First-principles data

Ag2 In1 Mg1 Zr8 (space group I4/mmm, #139) / PBEsol (remark: doubtful: it relaxed to a cell whose proportions differ from the given one's by over 8%; without LO-TO splitting) / highest-frequency Γ mode without LO–TO splitting: 245 cm^-1
Cr1 Ni4 (space group I4/m, #87) / BEEF-vdW (remark: without LO-TO splitting) / highest-frequency Γ mode without LO–TO splitting: 273 cm^-1
C1 Ge1 Si2 (space group Fmm2, #42), -1.6% axial strain in the [001] direction / HSE06 (remark: without LO-TO splitting) / highest-frequency Γ mode without LO–TO splitting: 720 cm^-1
NbSe (space group P-6m2), on the lattice of NbS / MACE-MPA-0 (machine-learned potential) (remark: without LO-TO splitting) / highest-frequency Γ mode without LO–TO splitting: 349 cm^-1
Cu1 Ti5 (space group Cmmm, #65) / PET-OMat-S (machine-learned potential) (remark: without LO-TO splitting) / highest-frequency Γ mode without LO–TO splitting: 260 cm^-1
Cu1 Pd1 Sc2 (space group Fm-3m, #225) / LDA (remark: without LO-TO splitting) / highest-frequency Γ mode without LO–TO splitting: 246 cm^-1
BaLa2Se3 (space group P-3m1) / optB88-vdW (remark: without LO-TO splitting) / highest-frequency Γ mode without LO–TO splitting: 184 cm^-1
SbN9 (space group R-3), at 2 GPa / PET-OMat-S+D3(BJ) (machine-learned potential) (remark: without LO-TO splitting) / highest-frequency Γ mode without LO–TO splitting: 2268 cm^-1
Cl1 Lu1 Mo1 O4 (space group P-1, #2) / HSE06 (remark: without LO-TO splitting) / highest-frequency Γ mode without LO–TO splitting: 998 cm^-1
Mg1 Se5 Zn4 (space group R3m, #160) / PBEsol (remark: without LO-TO splitting) / highest-frequency Γ mode without LO–TO splitting: 321 cm^-1
Al1 In1 Pd2 (space group P4/mmm, #123) / PBEsol (remark: without LO-TO splitting) / highest-frequency Γ mode without LO–TO splitting: 286 cm^-1
TiAl2 (space group Cmmm) / PBEsol (remark: without LO-TO splitting) / highest-frequency Γ mode without LO–TO splitting: 357 cm^-1
Al1 Zr2 (space group I4/mcm, #140), +3% axial strain in the [100] direction / MACE-MPA-0 (machine-learned potential) (remark: without LO-TO splitting) / highest-frequency Γ mode without LO–TO splitting: 241 cm^-1
Nb2 O12 Sc5 (space group C2/m, #12), -0.5% (100) biaxial strain / PBEsol (remark: without LO-TO splitting) / highest-frequency Γ mode without LO–TO splitting: 781 cm^-1
Ge1 O4 Rh1 (space group Cmmm, #65), -1% axial strain in the [010] direction / LDA (remark: without LO-TO splitting) / highest-frequency Γ mode without LO–TO splitting: 842 cm^-1
F4 O2 Rb2 Se1 (space group I4/mmm, #139) / r2SCAN+D3(BJ) (remark: without LO-TO splitting) / highest-frequency Γ mode without LO–TO splitting: 882 cm^-1
AgScMnCl6 (space group P312), on the lattice of KScMnCl6 / PBEsol (remark: without LO-TO splitting) / highest-frequency Γ mode without LO–TO splitting: 279 cm^-1
Ag1 Cu1 S1 Si1 Te3 Zn1 (space group P1, #1), -1.6% (001) biaxial strain / MACE-MPA-0 (machine-learned potential) (remark: without LO-TO splitting) / highest-frequency Γ mode without LO–TO splitting: 384 cm^-1
BaTiN2 (space group P4/nmm) / SevenNet-0 (machine-learned potential) (remark: without LO-TO splitting) / highest-frequency Γ mode without LO–TO splitting: 755 cm^-1
In2 Rh2 Sn1 (space group P-3m1, #164) / BLYP (remark: without LO-TO splitting) / highest-frequency Γ mode without LO–TO splitting: 159 cm^-1
LaCuSe2 (space group R-3m) / optPBE-vdW (remark: without LO-TO splitting) / highest-frequency Γ mode without LO–TO splitting: 298 cm^-1
NaLa2FeO6 (space group R-3) / r2SCAN (remark: without LO-TO splitting) / highest-frequency Γ mode without LO–TO splitting: 690 cm^-1
As1 Na2 P1 S4 (space group P1, #1), -1% axial strain in the [001] direction / PBEsol (remark: without LO-TO splitting) / highest-frequency Γ mode without LO–TO splitting: 502 cm^-1
Cu1 I2 Rb3 (space group Immm, #71) / MACE-MPA-0 (machine-learned potential) (remark: without LO-TO splitting) / highest-frequency Γ mode without LO–TO splitting: 80 cm^-1
Ba1 Ca1 Si2 Zn2 (space group P-3m1, #164) / HSEsol (remark: without LO-TO splitting) / highest-frequency Γ mode without LO–TO splitting: 304 cm^-1
C1 In1 Ta2 (space group R3m, #160), lattice parameters set to Hf2InC values / PET-OMAD-S (machine-learned potential) (remark: without LO-TO splitting) / highest-frequency Γ mode without LO–TO splitting: 615 cm^-1
As2 Ge1 S1 Te3 (space group R3m, #160) / rVV10 (remark: without LO-TO splitting) / highest-frequency Γ mode without LO–TO splitting: 211 cm^-1
O2 Sr1 Te1 Zr1 (space group P4mm, #99) / SevenNet-l3i5 (machine-learned potential) (remark: without LO-TO splitting) / highest-frequency Γ mode without LO–TO splitting: 391 cm^-1
double perovskite Cs2NaInBr6 / PBEsol (remark: without LO-TO splitting) / highest-frequency Γ mode without LO–TO splitting: 181 cm^-1
LiFeF6 (space group P312), on the lattice of LiRuF6 / PBEsol+U (remark: without LO-TO splitting) / highest-frequency Γ mode without LO–TO splitting: 662 cm^-1
Al2 Ge1 O6 Zr1 (space group P-3m1, #164) / PBEsol (remark: without LO-TO splitting) / highest-frequency Γ mode without LO–TO splitting: 786 cm^-1
Cd2Sn2S3Se (space group Cm) / SevenNet-l3i5 (machine-learned potential) (remark: without LO-TO splitting) / highest-frequency Γ mode without LO–TO splitting: 265 cm^-1